First-principles data

According to GGA-PBEsol, the V<sub>S</sub><sup>0</sup> defect in thallium indium sulfide-II (supercell size: 28 atoms) has an average outward displacement of the defect's nearest neighbors of -0.038 angstrom and a largest displacement magnitude among host-lattice atoms of 0.153 angstrom.

At the GGA-PBEsol level, the Sn<sub>Tl</sub> defect in GeLiTl in P6<sub>3</sub>mc, no. 186 (x_Sn = 12.5%) shows an a-axis lattice constant of 4.508 angstrom, a cell length c of 7.385 angstrom, a ⟨d⟩ from the doped site to its 10 NNs of 3.045 angstrom and a volumetric strain based on volume per atom of 0.489 %.